Calculated properties

compound  symmetry  theory  result
Ir₁₂Ni₃Ru  #71  r²SCAN  average distance from Ru to its 12 nearest neighbors 2.685 angstrom
Rh3Co2Ru2Ti  Pmm2  GGA-PBEsol  average distance from Ru to its 12 nearest neighbors 2.645 angstrom
Nb₄MnRuIr₆  #12  r²SCAN  average distance from Ru to its 12 nearest neighbors 2.739 angstrom; average distance from Mn to its 12 nearest neighbors 2.752 angstrom